Simulation summary

| formula | space group | theory | result |
|---|---|---|---|
| La$_{2}$Au$_{3}$ZnSi$_{4}$ | P$\bar{4}$m2 | r2SCAN | total DOS at the Fermi energy calculated with SOC 0.24 per eV per atom |
| Ba$_{2}$Pt$_{6}$BP | R$\bar{3}$m | r2SCAN | total DOS at the Fermi energy calculated with SOC 0.37 per eV per atom |
| Hf2RuB2 | P4/mbm | r2SCAN | total DOS at the Fermi energy calculated with SOC 0.27 per eV per atom; SOC-corrected cohesive energy 7.01 eV atom⁻¹ |
| RaOsO$_{3}$ | P6$_{3}$/mmc | r2SCAN | total DOS at the Fermi energy calculated with SOC 0.22 per eV per atom |
| Hf$_{3}$Ti$_{2}$Al | Cmmm | r2SCAN | total DOS at the Fermi energy calculated with SOC 0.80 per eV per atom; SOC-corrected cohesive energy 5.29 eV atom⁻¹ |
| Ag14GaSn | Amm2 | r2SCAN | total DOS at the Fermi energy calculated with SOC 0.26 per eV per atom |
| Ba$_{8}$W$_{3}$Re$_{2}$O$_{24}$ | R$\bar{3}$m | r2SCAN | total DOS at the Fermi energy calculated with SOC 0.32 per eV per atom |
| Er$_{3}$Cu$_{4}$Sn$_{4}$ | Immm | r2SCAN | total DOS at the Fermi energy calculated with SOC 0.19 per eV per atom |